DFT results

1. cadmium orthotellurate (Cd3TeO6) (R-3): DD-RSH-CAM with spin-orbit coupling calculated band-gap energy 3.8 eV
2. GaTaN2 (R3m): HSE06 calculated band-gap energy 0.7 eV
3. Be2PoTe (P3m1): HSE06 calculated band-gap energy 2.5 eV
4. Mg2SeS (P-4m2): HSE06 calculated band-gap energy 3.8 eV